{"formula": "bismuth aluminum zinc oxide glass (Al/(Bi+Al+Zn) = 0.24, Zn/(Bi+Al+Zn) = 0.13)", "xc": "r2SCAN+rVV10", "remark": "a learned potential made the glass; this method failed its lab check; its conductivities tend to be low", "Allen–Feldman thermal conductivity κAF at T = 100 K [W/m-K]": 0.281, "Allen–Feldman thermal conductivity κAF at T = 150 K [W/m-K]": 0.372, "Allen–Feldman thermal conductivity κAF at T = 200 K [W/m-K]": 0.437, "Allen–Feldman thermal conductivity κAF at T = 250 K [W/m-K]": 0.482, "Allen–Feldman thermal conductivity κAF at T = 400 K [W/m-K]": 0.551, "Allen–Feldman thermal conductivity κAF at T = 500 K [W/m-K]": 0.572}
{"formula": "yttrium zirconium hafnium oxide glass (Zr/(Y+Zr+Hf) = 0.3, Hf/(Y+Zr+Hf) = 0.21)", "xc": "r2SCAN+rVV10", "remark": "a learned potential made the glass; this method failed its lab check; its conductivities tend to be low", "Allen–Feldman thermal conductivity κAF at T = 100 K [W/m-K]": 0.465, "Allen–Feldman thermal conductivity κAF at T = 150 K [W/m-K]": 0.643, "Allen–Feldman thermal conductivity κAF at T = 200 K [W/m-K]": 0.767, "Allen–Feldman thermal conductivity κAF at T = 250 K [W/m-K]": 0.851, "Allen–Feldman thermal conductivity κAF at T = 400 K [W/m-K]": 0.980, "Allen–Feldman thermal conductivity κAF at T = 500 K [W/m-K]": 1.02}
{"formula": "Ge–Te–Se glass (24 at.% Ge, 40 at.% Te and 36 at.% Se)", "xc": "r2SCAN+rVV10", "remark": "a learned potential made the glass; this method failed its lab check; its conductivities tend to be low", "Allen–Feldman thermal conductivity κAF at T = 600 K [W/m-K]": 0.123}
{"formula": "In–As–Se glass (18 at.% In, 22 at.% As and 60 at.% Se)", "xc": "r2SCAN+rVV10", "remark": "a learned potential made the glass; this method failed its lab check; its conductivities tend to be low", "Allen–Feldman thermal conductivity κAF at T = 600 K [W/m-K]": 0.172}
{"formula": "lanthanum hafnium oxide glass (Hf/(La+Hf) = 0.42)", "xc": "r2SCAN+rVV10", "remark": "a learned potential made the glass; this method failed its lab check; its conductivities tend to be low", "Allen–Feldman thermal conductivity κAF at T = 100 K [W/m-K]": 0.414, "Allen–Feldman thermal conductivity κAF at T = 150 K [W/m-K]": 0.548, "Allen–Feldman thermal conductivity κAF at T = 200 K [W/m-K]": 0.639, "Allen–Feldman thermal conductivity κAF at T = 250 K [W/m-K]": 0.701, "Allen–Feldman thermal conductivity κAF at T = 400 K [W/m-K]": 0.792, "Allen–Feldman thermal conductivity κAF at T = 500 K [W/m-K]": 0.818}
{"formula": "As–Te–Se glass (31 at.% As, 17 at.% Te and 52 at.% Se)", "xc": "r2SCAN+rVV10", "remark": "a learned potential made the glass; this method failed its lab check; its conductivities tend to be low", "Allen–Feldman thermal conductivity κAF at T = 100 K [W/m-K]": 0.130, "Allen–Feldman thermal conductivity κAF at T = 150 K [W/m-K]": 0.136, "Allen–Feldman thermal conductivity κAF at T = 200 K [W/m-K]": 0.139, "Allen–Feldman thermal conductivity κAF at T = 250 K [W/m-K]": 0.141, "Allen–Feldman thermal conductivity κAF at T = 400 K [W/m-K]": 0.142, "Allen–Feldman thermal conductivity κAF at T = 500 K [W/m-K]": 0.143}
{"formula": "amorphous Sb50Te50", "xc": "r2SCAN+rVV10", "remark": "a learned potential made the glass; this method failed its lab check; its conductivities tend to be low", "Allen–Feldman thermal conductivity κAF at T = 600 K [W/m-K]": 0.165}
{"formula": "hafnium lanthanum tantalum oxide glass (La/(Hf+La+Ta) = 0.05, Ta/(Hf+La+Ta) = 0.05)", "xc": "r2SCAN+rVV10", "remark": "a learned potential made the glass; this method failed its lab check; its conductivities tend to be low", "Allen–Feldman thermal conductivity κAF at T = 600 K [W/m-K]": 0.972}